Calculated properties

## Fr2SeF6 (space group P-3m1)
r2SCAN results
Se–F nearest-neighbor distance: 1.95 angstrom
Fr–F nearest-neighbor distance: 3.24 angstrom

## BaMgPt2Zn (space group I-4m2)
r2SCAN results
abs. cross section per particle volume (small sphere in water, 400–700 nm): 19 μm²/μm³
abs. cross section per particle volume (small sphere in water, 700–1350 nm): 7.6 μm²/μm³

## SrSnTe₂ (space group R-3m, #166)
HSE06 results
computed bandgap: 1.66 eV

## BaMnAl4 (space group Pmma)
r2SCAN results
avg. Bader charge (Ba): 1.12 e
avg. Bader charge (Mn): -2.37 e
avg. Bader charge (Al): 0.31 e